Simulation summary

We ran transition-state theory on rev-vdW-DF2//r²SCAN+rVV10 on the reaction O-H* + B(OEt)3 → O-B(OEt)2* + EtOH (first ligand exchange) on hydroxylated α-cristobalite SiO<sub>2</sub>(101) with 4.9 single silanols per nm² (1.63 nm² supercell) (remark: r2SCAN+rVV10 missed its lab check on barriers; a higher saddle may lie on the way) and found that its log10 of the rate constant in s⁻¹ from the adsorbed state at 100 °C is 0.7, its log10 of the rate constant in s⁻¹ from the adsorbed state at 200 °C is 2.9, its log10 of the rate constant in s⁻¹ from the adsorbed state at 300 °C is 4.4 and its log10 of the rate constant in s⁻¹ from the adsorbed state at 400 °C is 5.4.
When the etch step (*Ge)(*Si)(*SiH)SiF + HF(g) + H2O(g) → (*Ge)(*Si)SiF2 + *SiH2 + H2O(g) (HF breaking the Si-Si dimer bond, with H2O as the proton's relay; Ge in place of one of the site's Si neighbours) on Si(100)-(2×1) slab fully H-capped at the dimers, one H per dimer atom (1.18 nm² supercell) is calculated with transition-state theory on HSE06-D3(BJ)//r²SCAN+rVV10 (remark: r2SCAN+rVV10 missed its lab check on barriers), the log10 of the rate constant (s⁻¹) from the adsorbed state at 25 °C is -5.8, the log10 of the rate constant (s⁻¹) from the adsorbed state at 250 °C is 1.4 and the log10 of the rate constant (s⁻¹) from the adsorbed state at 600 °C is 5.2.
We ran transition-state theory on RPBE//r²SCAN+rVV10 on the etch step (*Ge)2(*SiH)GeF + HF(g) + H2O(g) → (*Ge)(*SiH)GeF2 + *GeH + H2O(g) (HF breaking the Ge-Ge back bond, with H2O as the proton's relay) on Si<sub>0.5</sub>Ge<sub>0.5</sub>(100)-2×1 capped with one H per dimer atom (1.22 nm² supercell) (remark: r2SCAN+rVV10 missed its lab check on barriers; one random arrangement of the alloy) and found that its log10 of the rate constant (s⁻¹) from the adsorbed state at 25 °C is -16.5, its log10 of the rate constant (s⁻¹) from the adsorbed state at 250 °C is -4.4 and its log10 of the rate constant (s⁻¹) from the adsorbed state at 600 °C is 2.0.